Simulation summary

VNbO4 [I-4m2], (100) surface, 5.8 Å film | r2SCAN | magnetization M 0.3 Bohr magnetons per atom
L12 Fe₃Pd | PBE | magnetization M 2.1 Bohr magnetons per atom